Calculated properties

rearranged form of bare β-Si3N4(0001), one impact of a neutral 50 eV Ar atom, incident along the normal, on a line that passes 0.67 Å from N 0.5 Å below the top and 1.64 Å from Si 0.9 Å below the top, slab at 0 K, depths below the host's highest atom, negative above it; r2SCAN molecular dynamics (remark: one trajectory, not a mean); kinetic energy of the projectile (at 31.3 fs): 18.86 eV; kinetic energy of the projectile (at 58.4 fs): 2.64 eV; kinetic energy of the projectile (at 127.4 fs): 4.17 eV; kinetic energy of the projectile (at 168.5 fs): 5.11 eV; kinetic energy of the projectile (at 207.4 fs): 5.48 eV